Calculated properties

r2SCAN run on AtK4O6 (space group R-3c, no. 167) finished: astatine electric field gradient (Vzz) = -3.25 ×10²¹ V/m², asymmetry parameter of the electric field gradient at At = 0.00, oxygen electric field gradient (Vzz) = 12.3 ×10²¹ V/m², asymmetry parameter of the electric field gradient at O = 0.64, magnitude of the O quadrupole coupling constant = 7.60 MHz, highest nuclear quadrupole resonance frequency of oxygen = 2.13 MHz